First-principles data

DFT (PBEsol) run on Nb2CrCu intermetallic (space group Fm-3m, cubic) finished: E_form = 0.17 eV per atom
N12 run on Ba2 Br1 N2 (space group C2/c, monoclinic) (remark: doubtful: it includes the strain energy of another functional's geometry) finished: E_form = -1.03 eV per atom
DFT (PBEsol) run on lithium cadmium indium telluride LiCd2InTe4 (space group I-42m, tetragonal) finished: E_form = -0.48 eV per atom
r2SCAN meta-GGA run on Ag1 La1 Se1 Sr1 Te2 (space group Cmcm, orthorhombic) finished: E_form = -1.60 eV per atom
revTPSS run on WRuCu2 intermetallic (space group I-4m2, tetragonal) (remark: doubtful: it includes the strain energy of another functional's geometry) finished: E_form = 0.19 eV per atom
MS-PBEl run on beryllium copper lead selenide BeCu2PbSe4 (space group I-42m, tetragonal) (remark: doubtful: it includes the strain energy of another functional's geometry) finished: E_form = -0.29 eV per atom
HSE06 hybrid DFT run on ordered Ba0.5Sr0.5O4 (space group C2, monoclinic) finished: E_form = -0.81 eV per atom
r2SCAN meta-GGA run on calcium tin oxide CaSn2O5 (space group Cmcm, orthorhombic) finished: E_form = -2.17 eV per atom